When a C atom (in C4H12N2Sb; bonded to 3 H and N; 1.2 Å above the adsorbate-free surface's top heavy atom) of the adsorbed product of the step O-H* + Sb(NMe2)3 → O-Sb(NMe2)2* + HNMe2 on HfO2(-111) (monoclinic, hydroxylated, 2.3 terminal OH nm⁻² + 2.3 bridging OH nm⁻²) (0.76 nm⁻² coverage) is calculated with r²SCAN+rVV10 (remark: the product may have lower forms), the length of the shortest carbon–hydrogen bond is 1.09 Å, the largest bonded C–H distance is 1.10 Å and the bond distance R(C–N) is 1.49 Å.